Formula, Space group, Case, Theory, Result
orthorhombic MgAl2S4, Pnma, hole trapped by its own lattice distortion, r²SCAN, polaron self-trapping energy 0.26 eV; level energy relative to the VBM (E − E_VBM) 1.18 eV; energy cost of the lattice distortion 0.92 eV
α-La2S3, -, hole trapped by its own lattice distortion, r2SCAN+rVV10, polaron self-trapping energy 0.07 eV; level energy relative to the VBM (E − E_VBM) 0.45 eV; energy cost of the lattice distortion 0.38 eV; activation energy for hopping 0.03 eV
tetragonal KBi4F13, I-4, self-trapped electron polaron, r²SCAN, polaron self-trapping energy 1.45 eV; level position below the CBM 3.49 eV; energy cost of the lattice distortion 2.04 eV; activation energy for hopping 0.75 eV
tetragonal Ba2MgGe2O7, P-421m, hole trapped by its own lattice distortion, r²SCAN, polaron self-trapping energy 0.82 eV; level energy relative to the VBM (E − E_VBM) 2.08 eV; energy cost of the lattice distortion 1.26 eV; activation energy for hopping 0.15 eV